First-principles data

formula & system & theory & remark & result \\
\hline
gas-phase reaction Hf(NMe2)(OiPr)3 → Hf(NMe2)(OiPr)2 + OiPr & - & PBE0-D3(BJ) & not checked against measurements & bond dissociation enthalpy (BDE) at 298 K 478.2 kJ/mol; ΔS_rxn at 298 K and 1 bar 188 J/(mol K) \\
gas-phase reaction InH(NMe2)2 → In(NMe2)2 + H & - & ωB97M-V//PBE0-D3(BJ) in PySCF & not checked against measurements & bond dissociation enthalpy (BDE) at 298 K 299.3 kJ/mol \\
gas-phase reaction Ir(MeCp)(cod) → Ir(MeCp) + cod & cod: 1,5-cyclooctadiene & ωB97M(2)//PBE0-D3(BJ) & not checked against measurements & bond dissociation enthalpy (BDE) at 298 K 536.9 kJ/mol \\
gas-phase reaction TiBr(NMe2)3 → Ti(NMe2)3 + Br & - & ωB97M(2)//PBE0-D3(BJ) & - & bond dissociation enthalpy (BDE) at 298 K 429.9 kJ/mol \\
gas-phase reaction Y(tBu)3 → Y(tBu)2 + tBu & - & CCSD(T)//PBE0-D3(BJ) & not checked against measurements & bond dissociation enthalpy (BDE) at 298 K 246.9 kJ/mol \\
gas-phase reaction In(thd)3 → In(thd)2 + thd & thd: 2,2,6,6-tetramethyl-3,5-heptanedionato & r2SCAN-D4//PBE0-D3(BJ) & not checked against measurements & bond dissociation enthalpy (BDE) at 298 K 378.4 kJ/mol \\
gas-phase reaction ReCp(CO)3 → ReCp(CO)2 + CO & - & ωB97M-V//PBE0-D3(BJ) & not checked against measurements & bond dissociation enthalpy (BDE) at 298 K 276.7 kJ/mol; ΔG_rxn at 298 K and 1 bar 232 kJ/mol; ΔG_rxn at 500 K and 1 bar 201 kJ/mol; ΔG_rxn at 700 K and 1 bar 170 kJ/mol \\
gas-phase reaction WCl5I → WCl5 + I & - & ωB97M(2)//PBE0-D3(BJ) & spin-orbit coupling is treated only roughly & bond dissociation enthalpy (BDE) at 298 K 71.1 kJ/mol \\